First-principles data

According to DFT-PBEsol, the (110) surface of Mn5FeCo4 (space group P4/mmm) (4.0 Å film) (remark: doubtful) has a net spin moment of 1.65 μB per atom.
According to HISS, a CoCr₂Se₄(001) slab (space group C2/m) (16.3 Å thick layer) has a net spin moment of 1.00 μB per atom.